amorphous InGaZnO4 generated with a cooling rate of 270 K/ps, O atom (neighbours Ga at 1.84 Å (which has 4 O), Zn at 1.94 Å (4 O), Zn at 1.97 Å (4 O), In at 2.52 Å (6 O)), sample 5, generated by quenching, no defect introduced; HSE06 ΔSCF on r2SCAN geometries (remark: not checked against measurements; a learned potential made the glass); O 1s core-level shift (CLS) from the mean O binding energy in the pristine film: 0.46 eV
0.25 ML O(hcp)/Ru(0001)-(2×2), O atom (bonded to Ru, and to 3 Ru of the surface; one of 2 alike) of intact adsorbed RuO4, areal coverage of 0.99 per square nanometer; RPBE ΔSCF on r2SCAN+rVV10 geometries (remark: not checked against measurements; partly dissociated, with a bond stretched by over 18%; at best metastable, as a reacted form is lower); ΔEB(O 1s) relative to Ru-bonded O in RuO4 gas with the surface's pre-adsorption work function added: -3.73 eV
amorphous In-Zn oxide (In:Zn = 2:1), O atom (of a hydroxyl; neighbours Zn at 1.96 Å (which has 4 O), In at 2.30 Å (5 O), In at 2.49 Å (7 O); H at 0.984 Å; 0.98 Å from the defect) at interstitial H (charge -1; as a hydroxyl; nearest metals In at 2.3 Å, Zn at 2.3 Å, In at 2.4 Å, In at 2.5 Å and In at 2.9 Å); r2SCAN ΔSCF (remark: a learned potential made the glass; it may ionize in a larger cell; metals trap two of the electrons, and in HSE06 such forms are almost never as stable as charge +1; includes a lasting rearrangement of the glass; without the cell's charged background, about 0.2 eV higher per unit of positive charge); O 1s core-level shift (CLS) from the mean O binding energy in the pristine film: 1.10 eV
amorphous SiO2 on an amorphous InGaZnO4 substrate (structural model 2), O atom (bonded to 1 H at 0.98 Å and 1 Si at 1.66 Å with an angle of 114°; bonded to the added H; 0.5 Å into the amorphous InGaZnO4 from the interface) at an O vacancy with added H (charge +3; 0.4 Å into the amorphous InGaZnO4 from the interface) in a stack; PBEsol ΔSCF on HSE06 geometries (remark: atoms' shifts narrowly missed their lab check; one small model of the interface; includes a wider rearrangement of the stack; atoms move off their sites; the passivant doesn't stay bonded at the defect); ΔBE (O 1s, same atom, with defect minus without): 2.58 eV; initial-state component of the O 1s CLS vs. the same atom in the defect-free cell: 1.93 eV; final-state (screening) contribution to the O 1s binding energy shift relative to the same atom in the defect-free structure: 0.65 eV